Relaxed structures from a DFT study of Ga on Mg's site in MgZn7Se8 (F-43m)

They can include metastable forms and reference structures, such as a clean host or a free molecule. Learned potentials proposed many of the starting structures, and made any amorphous part.

A periodic cell (GaMg3Se32Zn28, charge +1), relaxed in r2SCAN:
64
Lattice="0 11.4043 0 -11.4043 0 0 0 0 11.4043" pbc="T T T"
Zn -2.843 2.86 0.033
Zn -8.546 8.563 0.032
Se -9.992 1.414 1.393
Se -4.275 1.435 1.419
Se -7.17 4.237 1.441
Se -1.418 4.297 1.417
Se -9.971 7.133 1.418
Se -4.224 7.182 1.444
Se -7.109 9.988 1.417
Se -1.397 10.008 1.397
Zn -2.85 0.043 2.849
Zn -5.706 2.863 2.849
Zn -0.033 2.86 2.843
Zn -8.546 5.701 2.849
Zn -11.363 8.556 2.849
Zn -8.546 11.373 2.843
Zn -2.852 5.714 2.851
Zn -5.692 8.554 2.851
Se -7.173 1.459 4.216
Se -9.947 4.233 4.217
Se -1.445 7.182 4.223
Se -4.223 9.961 4.223
Se -1.419 1.435 4.274
Se -4.269 4.283 4.269
Se -7.123 7.136 4.269
Se -9.971 9.987 4.274
Zn -11.395 0.011 5.695
Mg -5.696 0.015 5.696
Zn -8.541 2.864 5.686
Zn -2.849 2.863 5.706
Mg -11.392 5.709 5.696
Zn -5.698 5.708 5.698
Zn -8.545 8.557 5.706
Zn -2.851 8.554 5.692
Se -9.966 1.438 7.111
Se -7.121 4.285 7.121
Se -4.269 7.137 7.123
Se -1.418 9.988 7.109
Se -4.217 1.46 7.173
Se -1.442 4.237 7.17
Se -9.947 7.188 7.173
Se -7.169 9.965 7.168
Zn -8.548 0.043 8.548
Zn -11.36 2.859 8.546
Zn -5.686 2.864 8.541
Zn -8.541 5.719 8.542
Zn -2.85 5.701 8.546
Zn -5.705 8.557 8.544
Zn -0.032 8.563 8.546
Zn -2.844 11.373 8.546
Se -4.217 4.232 9.947
Se -7.173 7.188 9.946
Se -7.111 1.438 9.966
Se -1.393 1.414 9.991
Se -9.967 4.294 9.967
Se -1.418 7.132 9.971
Se -9.997 10.014 9.996
Se -4.274 9.987 9.971
Ga -11.401 0.004 11.401
Zn -5.695 0.011 11.395
Zn -8.547 2.859 11.36
Zn -11.395 5.711 11.395
Mg -5.697 5.709 11.392
Zn -2.849 8.556 11.363

A periodic cell (GaMg3Se32Zn28, charge -1), relaxed in r2SCAN:
64
Lattice="0 11.4043 0 -11.4043 0 0 0 0 11.4043" pbc="T T T"
Zn -2.895 2.844 0.035
Mg -5.68 5.726 0.02
Zn -0.023 5.721 0.023
Zn -8.562 8.51 0.035
Zn -5.684 11.382 0.024
Zn -8.577 2.828 0.051
Zn -2.755 8.651 0.073
Se -1.294 10.111 1.294
Se -1.446 4.278 1.446
Se -4.208 7.199 1.448
Se -7.127 9.959 1.446
Se -4.291 1.414 1.463
Se -7.149 4.257 1.468
Se -9.992 7.115 1.463
Se -9.945 1.46 1.587
Zn -0.073 8.651 2.755
Zn -2.754 11.333 2.754
Zn -5.716 2.841 2.875
Zn -0.036 2.844 2.894
Zn -8.566 5.69 2.874
Zn -2.862 5.728 2.862
Zn -5.679 8.544 2.864
Zn -8.561 11.37 2.894
Se -1.449 7.199 4.208
Se -4.208 9.959 4.207
Se -7.16 1.448 4.265
Se -1.463 1.415 4.292
Se -9.957 4.246 4.265
Se -4.282 4.287 4.282
Se -7.122 7.124 4.282
Se -9.992 9.944 4.291
Zn -8.575 2.831 5.711
Zn -2.875 2.841 5.717
Zn -5.723 5.685 5.722
Mg -0.02 5.725 5.68
Zn -8.567 8.533 5.716
Zn -2.864 8.543 5.678
Mg -5.682 11.386 5.681
Zn -0.024 11.382 5.685
Se -10.002 1.403 7.097
Se -7.146 4.262 7.145
Se -1.468 4.256 7.149
Se -4.282 7.123 7.121
Se -1.447 9.959 7.127
Se -4.266 1.448 7.16
Se -9.957 7.141 7.159
Se -7.15 9.937 7.15
Zn -5.711 2.831 8.574
Zn -0.051 2.827 8.578
Zn -8.576 5.697 8.575
Zn -2.874 5.69 8.565
Zn -5.716 8.532 8.566
Zn -0.036 8.51 8.562
Zn -8.579 11.353 8.579
Zn -2.895 11.37 8.561
Se -1.587 1.459 9.945
Se -9.947 9.818 9.946
Se -7.097 1.403 10.002
Se -4.265 4.246 9.957
Se -10.002 4.308 10.002
Se -7.16 7.141 9.957
Se -1.463 7.115 9.992
Se -4.291 9.943 9.991
Ga -10.493 0.913 10.493

A periodic cell (GaMg3Se32Zn28, atomic moments summing to 0.7 μB), relaxed in r2SCAN:
64
Lattice="0 11.4043 0 -11.4043 0 0 0 0 11.4043" pbc="T T T"
Zn -8.556 2.854 0.002
Zn -2.862 2.875 0.013
Zn -8.529 8.542 0.013
Se -4.277 1.44 1.424
Se -1.413 4.292 1.413
Se -9.966 7.129 1.423
Se -4.234 7.172 1.446
Se -7.112 9.992 1.412
Se -1.449 9.956 1.448
Se -9.938 1.467 1.491
Se -7.157 4.251 1.456
Zn -2.839 5.723 2.838
Zn -5.682 8.567 2.838
Zn -2.851 0.026 2.851
Zn -5.7 2.871 2.857
Zn -0.013 2.875 2.863
Zn -8.537 5.708 2.858
Zn -11.379 8.555 2.852
Zn -8.529 11.39 2.862
Se -7.152 1.471 4.242
Se -9.934 4.253 4.243
Se -1.446 7.171 4.233
Se -4.233 9.959 4.233
Se -1.424 1.44 4.276
Se -4.262 4.297 4.262
Se -7.11 7.145 4.262
Se -9.966 9.983 4.277
Zn -11.388 0.021 5.694
Mg -5.698 0.009 5.698
Zn -8.539 2.866 5.699
Zn -2.857 2.871 5.701
Mg -11.397 5.705 5.699
Zn -5.688 5.72 5.688
Zn -8.536 8.551 5.7
Zn -2.838 8.567 5.682
Se -9.969 1.439 7.13
Se -7.112 4.293 7.112
Se -4.263 7.145 7.11
Se -1.412 9.991 7.112
Se -4.242 1.471 7.152
Se -1.456 4.251 7.157
Se -9.934 7.162 7.151
Se -7.157 9.953 7.156
Zn -5.7 2.865 8.539
Zn -8.539 5.707 8.539
Zn -2.86 5.707 8.537
Zn -0.013 8.541 8.529
Zn -5.702 8.551 8.536
Zn -2.862 11.39 8.529
Zn -8.556 0.002 8.555
Zn -0.002 2.853 8.556
Se -1.49 1.466 9.938
Se -4.244 4.252 9.934
Se -7.151 7.162 9.934
Se -9.937 9.913 9.937
Se -7.131 1.439 9.969
Se -9.968 4.278 9.968
Se -1.424 7.129 9.966
Se -4.278 9.983 9.966
Ga -11.387 0.016 11.387
Zn -5.694 0.021 11.387
Zn -11.388 5.713 11.387
Mg -5.699 5.705 11.396
Zn -2.853 8.555 11.379

A periodic cell (GaMg7Se64Zn56, charge +1), relaxed in r2SCAN:
128
Lattice="-11.4043 0 11.4043 0 11.4043 11.4043 -11.4043 11.4043 0" pbc="T T T"
Ga -0.001 0 0.001
Zn -2.855 2.856 0.043
Zn -8.549 8.55 0.044
Zn -2.855 0.044 2.855
Zn -5.713 2.861 2.861
Zn -0.043 2.856 2.855
Zn -8.544 5.693 2.86
Zn -2.86 5.715 2.86
Zn -11.362 8.549 2.857
Zn -5.691 8.545 2.859
Zn -8.548 11.363 2.857
Se -4.275 4.275 4.275
Se -7.127 7.127 4.276
Se -9.978 9.978 4.286
Se -12.828 12.828 4.286
Zn -8.544 2.86 5.693
Zn -2.861 2.861 5.713
Zn -5.702 5.702 5.702
Zn -8.545 8.545 5.713
Zn -2.859 8.545 5.691
Zn -14.252 8.558 5.703
Zn -11.404 11.405 5.722
Zn -8.557 14.253 5.704
Se -7.128 4.274 7.129
Se -4.276 7.128 7.128
Se -12.832 9.976 7.132
Se -9.977 12.831 7.132
Se -9.95 7.158 7.159
Se -7.16 9.949 7.161
Se -15.65 12.858 7.159
Se -12.859 15.648 7.16
Zn -11.362 2.856 8.55
Zn -5.693 2.86 8.544
Zn -8.545 5.714 8.545
Zn -2.86 5.693 8.544
Zn -5.713 8.545 8.545
Zn -0.044 8.55 8.549
Zn -2.857 11.363 8.548
Zn -8.55 0.044 8.55
Zn -14.252 5.705 8.556
Zn -17.107 8.559 8.558
Zn -11.4 8.557 8.554
Zn -14.253 11.411 8.555
Zn -8.555 11.402 8.555
Zn -11.409 14.255 8.556
Zn -5.704 14.253 8.557
Zn -8.558 17.108 8.558
Se -9.944 9.945 9.945
Se -12.861 12.862 9.947
Se -15.648 15.647 9.949
Se -9.98 4.284 9.98
Se -12.831 7.131 9.976
Se -7.158 7.158 9.951
Se -15.677 9.977 9.977
Se -4.285 9.979 9.979
Se -18.523 12.827 9.981
Se -7.131 12.831 9.977
Se -9.977 15.677 9.977
Se -12.829 18.521 9.98
Zn -8.55 2.856 11.362
Zn -11.404 5.724 11.404
Zn -2.857 8.549 11.361
Zn -14.253 8.558 11.408
Zn -8.554 8.557 11.4
Zn -17.087 11.405 11.405
Mg -11.403 11.402 11.404
Zn -5.722 11.405 11.404
Zn -14.252 14.255 11.4
Zn -8.556 14.255 11.409
Mg -17.106 17.104 11.411
Zn -11.405 17.089 11.405
Se -12.828 4.284 12.829
Se -9.976 7.131 12.831
Se -18.523 9.978 12.83
Se -7.131 9.976 12.832
Se -21.407 12.802 12.806
Se -15.676 12.831 12.831
Se -4.285 12.828 12.829
Se -12.832 15.676 12.832
Se -9.979 18.521 12.83
Se -12.805 21.404 12.806
Se -15.648 7.159 12.857
Se -12.863 9.945 12.863
Se -9.946 12.862 12.862
Se -18.586 15.627 12.858
Se -7.16 15.648 12.859
Se -15.628 18.584 12.857
Zn -8.557 5.705 14.251
Zn -11.408 8.557 14.253
Zn -5.703 8.558 14.251
Zn -14.252 11.403 14.252
Zn -8.555 11.411 14.253
Zn -17.106 14.253 14.251
Zn -11.4 14.255 14.252
Zn -14.252 17.107 14.251
Se -12.856 7.159 15.649
Se -15.647 9.949 15.647
Se -18.583 12.856 15.63
Se -21.354 15.627 15.627
Se -9.948 15.647 15.648
Se -12.856 18.584 15.629
Se -15.626 21.355 15.627
Se -9.976 9.977 15.677
Se -12.831 12.832 15.677
Se -7.158 12.857 15.651
Se -15.679 15.679 15.679
Se -18.534 18.534 15.68
Zn -8.558 8.559 17.106
Mg -17.106 11.407 17.106
Zn -11.405 11.405 17.086
Zn -14.252 14.253 17.105
Mg -22.802 17.104 17.107
Zn -17.107 17.107 17.107
Mg -11.409 17.104 17.106
Mg -17.106 22.799 17.107
Se -12.83 9.979 18.524
Se -9.981 12.828 18.524
Se -18.535 15.679 18.535
Se -15.68 18.534 18.534
Se -15.629 12.857 18.583
Se -12.858 15.627 18.585
Se -21.357 18.585 18.585
Se -18.586 21.355 18.586
Se -12.805 12.802 21.408
Se -15.627 15.627 21.354
Se -18.584 18.584 21.358
Se -21.409 21.406 21.409
Mg -17.106 17.105 22.802

A periodic cell (GaMg7Se64Zn56, charge -1), relaxed in r2SCAN:
128
Lattice="-11.4043 0 11.4043 0 11.4043 11.4043 -11.4043 11.4043 0" pbc="T T T"
Zn -2.854 5.696 2.854
Zn -5.712 8.553 2.852
Zn -8.56 11.392 2.878
Zn -11.423 14.256 2.888
Se -4.282 4.27 4.283
Se -7.133 7.122 4.282
Se -9.988 9.96 4.281
Se -12.849 12.819 4.284
Zn -5.709 5.697 5.709
Zn -8.568 8.556 5.699
Zn -2.853 8.552 5.711
Zn -11.4 11.409 5.687
Mg -5.705 11.403 5.707
Zn -14.257 14.242 5.7
Mg -11.404 17.1 5.706
Se -7.134 4.268 7.135
Se -4.281 7.121 7.134
Se -12.829 9.977 7.124
Se -9.976 12.83 7.13
Se -9.951 7.16 7.159
Se -7.162 9.938 7.163
Se -15.648 12.856 7.161
Se -12.87 15.644 7.163
Zn -8.561 5.712 8.561
Zn -11.409 8.553 8.551
Zn -5.699 8.555 8.569
Zn -14.255 11.4 8.551
Zn -8.552 11.404 8.552
Zn -2.878 11.391 8.56
Zn -17.097 14.248 8.561
Zn -11.406 14.257 8.552
Zn -14.254 17.11 8.567
Zn -11.419 19.923 8.555
Se -9.947 9.943 9.947
Se -12.863 12.859 9.949
Se -9.984 4.312 9.985
Se -12.838 7.13 9.978
Se -7.159 7.159 9.952
Se -15.677 9.968 9.977
Se -4.281 9.96 9.989
Se -18.495 12.823 9.981
Se -7.129 12.83 9.977
Se -15.646 15.647 9.951
Se -9.975 15.677 9.976
Se -12.848 18.525 9.99
Ga -10.463 0.932 10.466
Zn -11.409 5.712 11.409
Zn -14.262 8.548 11.406
Zn -8.551 8.553 11.409
Zn -17.098 11.401 11.407
Mg -11.406 11.399 11.407
Zn -5.687 11.409 11.401
Zn -19.981 14.233 11.44
Zn -14.255 14.258 11.41
Zn -8.552 14.257 11.406
Zn -2.886 14.255 11.423
Mg -17.081 17.128 11.414
Zn -11.4 17.121 11.4
Mg -5.705 17.099 11.405
Zn -8.556 19.925 11.418
Zn -14.154 20.061 11.478
Se -12.697 21.519 12.696
Se -12.836 4.275 12.837
Se -9.977 7.13 12.839
Se -18.535 9.973 12.833
Se -7.124 9.977 12.83
Se -15.678 12.83 12.839
Se -4.284 12.819 12.85
Se -12.829 15.683 12.83
Se -9.989 18.526 12.848
Se -15.615 18.597 12.848
Se -15.654 7.155 12.867
Se -12.866 9.941 12.867
Se -9.948 12.859 12.864
Se -7.162 15.644 12.871
Se -18.551 15.66 12.859
Se -21.377 12.849 12.963
Zn -14.248 17.136 14.249
Zn -17.078 19.965 14.248
Zn -11.479 20.061 14.154
Zn -14.155 22.738 14.154
Zn -11.406 8.548 14.262
Zn -14.261 11.403 14.261
Zn -8.551 11.4 14.255
Zn -5.7 14.241 14.257
Zn -17.108 14.268 14.258
Zn -11.41 14.258 14.256
Zn -19.946 17.107 14.257
Zn -8.567 17.111 14.254
Se -7.16 12.856 15.649
Se -9.95 15.647 15.647
Se -12.847 18.596 15.617
Se -15.613 21.362 15.614
Se -12.867 7.154 15.655
Se -15.652 9.939 15.652
Se -9.977 9.968 15.677
Se -12.838 12.83 15.678
Se -18.552 12.868 15.654
Se -21.34 15.659 15.655
Se -15.671 15.692 15.672
Se -18.519 18.539 15.672
Zn -11.408 11.4 17.098
Zn -8.56 14.248 17.097
Zn -19.954 14.258 17.104
Zn -14.258 14.268 17.108
Zn -17.1 17.113 17.1
Mg -11.413 17.127 17.083
Zn -19.947 19.954 17.106
Zn -14.248 19.965 17.078
Mg -17.08 22.798 17.081
Se -12.833 9.972 18.535
Se -9.98 12.822 18.495
Se -18.527 15.682 18.528
Se -15.671 18.539 18.519
Se -18.547 21.35 18.548
Se -15.652 12.869 18.554
Se -12.857 15.658 18.554
Se -21.342 18.555 18.551
Zn -14.257 17.106 19.945
Zn -17.107 19.954 19.947
Zn -11.439 14.23 19.983
Zn -17.104 14.258 19.954
Zn -19.954 17.109 19.954
Zn -19.974 22.773 19.973
Se -15.653 15.658 21.341
Se -18.551 18.554 21.343
Se -12.961 12.843 21.381
Se -21.358 21.243 21.356

A periodic cell (GaMg7Se64Zn56, atomic moments summing to 0.7 μB), relaxed in r2SCAN:
128
Lattice="-11.4043 0 11.4043 0 11.4043 11.4043 -11.4043 11.4043 0" pbc="T T T"
Zn -2.874 2.864 0.011
Zn -2.866 0.005 2.866
Zn -0.011 2.865 2.875
Zn -2.857 5.701 2.857
Zn -11.404 8.545 2.859
Zn -5.705 8.548 2.856
Zn -8.548 11.399 2.867
Se -4.281 4.271 4.281
Se -7.132 7.122 4.282
Se -9.981 9.971 4.278
Se -12.837 12.827 4.281
Zn -5.71 5.695 5.71
Zn -8.557 8.547 5.711
Zn -2.856 8.548 5.704
Zn -14.259 8.553 5.706
Zn -11.407 11.403 5.706
Mg -5.705 11.399 5.706
Zn -14.263 14.253 5.712
Zn -8.556 14.255 5.709
Mg -11.405 17.101 5.706
Se -7.137 4.267 7.137
Se -4.281 7.122 7.133
Se -12.832 9.977 7.131
Se -9.982 12.827 7.132
Se -9.949 7.154 7.168
Se -7.167 9.939 7.167
Se -15.656 12.861 7.167
Se -12.87 15.643 7.166
Zn -0.007 8.533 8.542
Zn -2.868 11.398 8.547
Zn -14.26 5.707 8.552
Zn -8.564 5.693 8.564
Zn -5.711 8.547 8.557
Zn -17.105 8.552 8.551
Zn -11.408 8.552 8.556
Zn -14.26 11.403 8.556
Zn -8.557 11.403 8.556
Zn -17.118 14.246 8.564
Zn -11.408 14.255 8.556
Zn -5.709 14.255 8.556
Zn -14.263 17.099 8.557
Zn -8.555 17.101 8.554
Se -7.167 7.154 9.949
Se -9.945 9.941 9.946
Se -12.866 12.861 9.947
Se -15.654 15.64 9.947
Se -9.992 4.263 9.992
Se -12.834 7.125 9.983
Se -15.684 9.975 9.982
Se -4.278 9.971 9.982
Se -18.546 12.817 9.991
Se -7.131 12.827 9.982
Se -9.982 15.677 9.982
Se -12.836 18.528 9.98
Zn -11.411 5.704 11.411
Zn -2.861 8.544 11.402
Zn -14.259 8.553 11.407
Zn -8.556 8.551 11.408
Zn -17.109 11.399 11.41
Mg -11.407 11.4 11.408
Zn -5.707 11.403 11.407
Zn -19.955 14.261 11.411
Zn -14.259 14.253 11.407
Zn -8.557 14.255 11.408
Mg -17.108 17.102 11.413
Zn -11.407 17.105 11.407
Mg -5.706 17.101 11.406
Zn -8.544 19.939 11.411
Ga -11.401 22.794 11.405
Se -12.835 4.266 12.835
Se -9.982 7.125 12.834
Se -18.543 9.973 12.835
Se -7.131 9.977 12.832
Se -15.684 12.826 12.833
Se -4.28 12.827 12.837
Se -12.831 15.677 12.832
Se -9.98 18.529 12.837
Se -15.65 7.158 12.866
Se -12.869 9.94 12.869
Se -21.353 12.873 12.877
Se -9.947 12.862 12.866
Se -18.569 15.647 12.875
Se -7.166 15.643 12.87
Se -15.651 18.564 12.872
Se -12.878 21.347 12.875
Zn -8.552 5.707 14.26
Zn -11.408 8.553 14.259
Zn -5.707 8.553 14.259
Zn -14.257 11.403 14.257
Zn -8.556 11.403 14.26
Zn -17.105 14.258 14.258
Zn -11.408 14.253 14.258
Zn -5.712 14.253 14.263
Zn -14.258 17.105 14.257
Zn -8.557 17.099 14.262
Se -15.648 9.94 15.648
Se -12.866 7.158 15.651
Se -9.981 9.975 15.684
Se -12.833 12.826 15.684
Se -18.562 12.868 15.653
Se -7.167 12.86 15.657
Se -9.947 15.64 15.654
Se -21.341 15.652 15.653
Se -15.683 15.681 15.683
Se -18.531 18.53 15.683
Se -12.872 18.564 15.651
Se -15.651 21.339 15.651
Zn -8.552 8.551 17.104
Zn -11.41 11.399 17.108
Zn -8.564 14.246 17.118
Zn -14.258 14.258 17.105
Zn -17.109 17.107 17.108
Mg -11.412 17.102 17.109
Mg -17.109 22.798 17.11
Se -12.835 9.973 18.543
Se -9.991 12.817 18.546
Se -18.532 15.678 18.533
Se -15.683 18.53 18.531
Se -15.653 12.868 18.562
Se -12.875 15.646 18.569
Se -21.342 18.558 18.56
Se -18.566 21.337 18.566
Zn -11.411 14.259 19.956
Zn -19.952 22.803 19.951
Se -15.652 15.651 21.342
Se -18.56 18.558 21.342
Se -21.337 21.329 21.335
Se -12.875 12.869 21.355

A periodic cell (GaMg3Se32Zn28, charge +1), relaxed in HSE06:
64
Lattice="0 11.4043 0 -11.4043 0 0 0 0 11.4043" pbc="T T T"
Zn -2.847 2.86 0.031
Zn -8.546 8.559 0.033
Se -10.003 1.404 1.385
Se -4.273 1.434 1.418
Se -7.166 4.24 1.437
Se -1.417 4.291 1.416
Se -9.972 7.132 1.419
Se -4.223 7.182 1.445
Se -7.114 9.99 1.417
Se -1.391 10.017 1.391
Zn -5.703 2.864 2.847
Zn -0.032 2.86 2.847
Zn -8.543 5.702 2.848
Zn -11.364 8.556 2.849
Zn -8.546 11.375 2.846
Zn -2.851 0.043 2.851
Zn -2.851 5.712 2.851
Zn -5.694 8.555 2.851
Se -7.166 1.457 4.221
Se -9.949 4.239 4.222
Se -1.445 7.182 4.223
Se -4.224 9.961 4.224
Se -1.419 1.434 4.273
Se -4.269 4.283 4.269
Se -7.123 7.137 4.269
Se -9.972 9.987 4.273
Zn -11.398 0.008 5.694
Mg -5.694 0.011 5.693
Zn -8.543 2.862 5.689
Zn -2.848 2.863 5.703
Mg -11.395 5.713 5.694
Zn -5.696 5.71 5.696
Zn -8.543 8.558 5.703
Zn -2.851 8.555 5.694
Se -9.973 1.435 7.113
Se -7.119 4.286 7.119
Se -4.269 7.137 7.123
Se -1.417 9.99 7.114
Se -4.222 1.457 7.166
Se -1.437 4.24 7.165
Se -9.948 7.185 7.167
Se -7.166 9.968 7.166
Zn -8.545 0.046 8.544
Zn -11.362 2.86 8.546
Zn -5.69 2.862 8.543
Zn -8.543 5.716 8.543
Zn -2.848 5.703 8.543
Zn -5.703 8.558 8.542
Zn -0.033 8.559 8.545
Zn -2.846 11.375 8.546
Se -4.222 4.24 9.948
Se -7.167 7.186 9.948
Se -7.113 1.435 9.972
Se -1.385 1.404 10.002
Se -9.971 4.293 9.971
Se -1.419 7.132 9.972
Se -9.999 10.02 9.998
Se -4.273 9.987 9.972
Ga -11.399 0.005 11.399
Zn -5.694 0.008 11.398
Zn -8.546 2.86 11.362
Zn -11.398 5.711 11.397
Mg -5.694 5.713 11.394
Zn -2.85 8.556 11.364

A periodic cell (GaMg3Se32Zn28, net moment 1 μB), relaxed in HSE06:
64
Lattice="0 11.4043 0 -11.4043 0 0 0 0 11.4043" pbc="T T T"
Zn -8.552 2.855 0.002
Zn -2.865 2.877 0.001
Zn -8.528 8.539 0
Se -4.272 1.439 1.419
Se -7.149 4.258 1.449
Se -1.418 4.285 1.417
Se -9.967 7.134 1.419
Se -4.238 7.167 1.443
Se -7.12 9.988 1.417
Se -1.441 9.966 1.44
Se -9.926 1.48 1.498
Zn -2.847 0.02 2.846
Zn -2.841 5.716 2.84
Zn -11.386 8.56 2.847
Zn -5.689 8.565 2.84
Zn -8.528 0.001 2.865
Zn -5.701 2.862 2.851
Zn -0.001 2.877 2.865
Zn -8.544 5.706 2.852
Se -1.443 7.167 4.238
Se -4.238 9.962 4.238
Se -1.419 1.439 4.272
Se -7.144 1.471 4.254
Se -9.935 4.261 4.254
Se -4.264 4.288 4.264
Se -7.118 7.143 4.264
Se -9.967 9.987 4.272
Zn -11.395 0.013 5.697
Mg -5.695 0.01 5.695
Zn -8.547 2.858 5.706
Zn -2.851 2.862 5.701
Mg -11.397 5.709 5.696
Zn -5.691 5.715 5.691
Zn -8.545 8.556 5.701
Zn -2.84 8.565 5.689
Se -9.974 1.433 7.129
Se -4.254 1.47 7.144
Se -7.116 4.289 7.116
Se -1.449 4.258 7.149
Se -4.265 7.143 7.117
Se -9.935 7.151 7.144
Se -7.148 9.959 7.148
Se -1.418 9.988 7.12
Zn -2.865 0 8.528
Zn -5.706 2.858 8.547
Zn -8.547 5.699 8.547
Zn -2.853 5.706 8.544
Zn -0.001 8.539 8.528
Zn -5.701 8.556 8.544
Zn -8.552 0 8.551
Zn -0.003 2.855 8.552
Se -1.498 1.479 9.926
Se -4.254 4.261 9.935
Se -7.144 7.151 9.935
Se -9.926 9.906 9.925
Se -7.129 1.433 9.974
Se -9.974 4.277 9.974
Se -1.42 7.134 9.967
Se -4.272 9.987 9.967
Ga -11.371 0.033 11.372
Zn -5.698 0.013 11.394
Zn -11.395 5.709 11.394
Mg -5.696 5.709 11.396
Zn -2.847 8.56 11.386

A periodic cell (GaMg3Se32Zn28, charge -1), relaxed in HSE06:
64
Lattice="0 11.4043 0 -11.4043 0 0 0 0 11.4043" pbc="T T T"
Zn -2.902 2.845 0.034
Mg -5.68 5.726 0.019
Zn -0.014 5.713 0.014
Zn -8.561 8.504 0.034
Zn -5.692 11.392 0.014
Zn -8.568 2.837 0.059
Zn -2.756 8.649 0.085
Se -1.278 10.128 1.278
Se -1.44 4.27 1.44
Se -7.136 9.966 1.44
Se -4.289 1.406 1.463
Se -7.14 4.266 1.47
Se -10 7.117 1.463
Se -4.216 7.19 1.456
Se -9.946 1.46 1.586
Zn -0.085 8.65 2.756
Zn -2.756 11.321 2.756
Zn -5.711 2.841 2.868
Zn -0.034 2.845 2.901
Zn -8.565 5.695 2.868
Zn -2.86 5.711 2.86
Zn -5.695 8.546 2.86
Zn -8.561 11.372 2.901
Se -1.456 7.19 4.216
Se -4.216 9.95 4.216
Se -1.463 1.406 4.289
Se -7.155 1.45 4.27
Se -9.956 4.251 4.27
Se -4.283 4.279 4.283
Se -7.127 7.123 4.283
Se -10 9.943 4.289
Zn -8.574 2.832 5.714
Zn -2.868 2.841 5.711
Zn -5.719 5.688 5.718
Mg -0.02 5.725 5.68
Zn -8.565 8.539 5.711
Zn -2.86 8.546 5.695
Mg -5.681 11.387 5.681
Zn -0.014 11.392 5.693
Se -9.998 1.408 7.116
Se -7.143 4.263 7.142
Se -1.47 4.265 7.141
Se -4.283 7.123 7.126
Se -7.141 9.936 7.141
Se -1.441 9.966 7.136
Se -4.27 1.45 7.154
Se -9.956 7.136 7.154
Zn -5.714 2.832 8.573
Zn -0.059 2.836 8.569
Zn -8.574 5.692 8.573
Zn -2.868 5.695 8.564
Zn -5.711 8.538 8.565
Zn -0.034 8.504 8.561
Zn -8.569 11.347 8.569
Zn -2.902 11.372 8.56
Se -1.587 1.459 9.946
Se -9.947 9.819 9.946
Se -7.116 1.408 9.998
Se -9.998 4.29 9.998
Se -4.27 4.252 9.955
Se -7.154 7.136 9.955
Se -1.463 7.117 10
Se -4.289 9.943 10
Ga -10.498 0.908 10.498

A periodic cell (GaMg3Se32Zn28, charge +1), relaxed in DD-RSH-CAM:
64
Lattice="0 11.4043 0 -11.4043 0 0 0 0 11.4043" pbc="T T T"
Zn -2.844 2.86 0.036
Zn -8.546 8.563 0.034
Se -9.999 1.406 1.385
Se -4.276 1.434 1.419
Se -7.162 4.245 1.433
Se -1.418 4.297 1.417
Se -9.973 7.131 1.418
Se -4.231 7.175 1.436
Se -7.109 9.988 1.417
Se -1.389 10.016 1.389
Zn -2.849 0.045 2.848
Zn -5.704 2.864 2.848
Zn -0.036 2.86 2.843
Zn -8.545 5.703 2.848
Zn -11.361 8.557 2.848
Zn -8.546 11.37 2.844
Zn -2.852 5.711 2.851
Zn -5.695 8.554 2.852
Se -7.165 1.452 4.224
Se -9.954 4.24 4.224
Se -1.437 7.175 4.23
Se -4.231 9.969 4.23
Se -1.419 1.433 4.276
Se -4.271 4.283 4.271
Se -7.123 7.135 4.271
Se -9.973 9.987 4.276
Zn -11.395 0.011 5.695
Mg -5.695 0.016 5.695
Zn -8.542 2.864 5.689
Zn -2.848 2.864 5.704
Mg -11.391 5.71 5.695
Zn -5.698 5.707 5.698
Zn -8.544 8.558 5.704
Zn -2.851 8.554 5.695
Se -9.968 1.437 7.111
Se -7.121 4.285 7.121
Se -4.271 7.135 7.123
Se -1.418 9.988 7.109
Se -4.224 1.452 7.165
Se -1.434 4.245 7.162
Se -9.954 7.181 7.165
Se -7.161 9.973 7.16
Zn -8.547 0.045 8.547
Zn -11.358 2.86 8.545
Zn -5.689 2.864 8.542
Zn -8.542 5.717 8.542
Zn -2.848 5.703 8.544
Zn -5.703 8.558 8.543
Zn -0.035 8.563 8.546
Zn -2.844 11.37 8.546
Se -7.112 1.437 9.968
Se -1.385 1.407 9.998
Se -4.224 4.24 9.954
Se -9.969 4.294 9.969
Se -1.418 7.131 9.972
Se -7.165 7.181 9.953
Se -10.004 10.022 10.003
Se -4.276 9.987 9.972
Ga -11.4 0.005 11.4
Zn -5.695 0.011 11.395
Zn -8.546 2.86 11.358
Zn -11.395 5.711 11.395
Mg -5.695 5.71 11.391
Zn -2.848 8.557 11.361
